Calculations on the (1 1 0) surface plane of LiNi2Si (space group Fm-3m) (3.9 Å film) with r²SCAN yield a mean nearest-neighbour (NN) spacing of 2.385 Å, a geometric slab thickness excluding atomic radii of 3.452 Å and a shortest interatomic contact of 2.287 Å.